DFT results

HSE06 ΔSCF gives an O atom (bonded to 2 Si at 1.62 to 1.64 Å with an angle of 132°; 3.1 Å from the defect's centre; 2.9 Å into the amorphous SiO2 from the interface) at an O vacancy (charge 0; 0.2 Å into the Si0.75Ge0.25 from the interface) in a stack of SiO2 on the (001) surface of Si0.75Ge0.25 constrained in plane to the silicon lattice (remark: atoms' shifts narrowly missed their lab check; one small model of the interface; the alloy is an ordered stand-in) a defect-induced shift in the O 1s binding energy of the same atom of 0.05 eV.
r2SCAN gives polar orthorhombic (Pca21) HfO2 (clamped to the polar phase's (001) plane at +2% biaxial strain, in its own lowest orientation) (remark: not checked against measurements) a shortest lattice parameter of the pseudocubic cell of 4.975 angstrom, a b_pc (a_pc ≤ b_pc ≤ c_pc) of 5.130 angstrom and a max(a_pc, b_pc, c_pc) of 5.352 angstrom.